Compound	Symmetry	Case	Functional	Result
KAlF4 (potassium tetrafluoroaluminate)	-	(100) thin film, around 7 Å in thickness, indices relative to the ordered structure's axes	GGA-PBE	electron affinity 2.7 eV
AsPTa	Cm, no. 8	-	GGA-PBE	density of states within about 0.4 eV of the Fermi level 0.123 states/eV per atom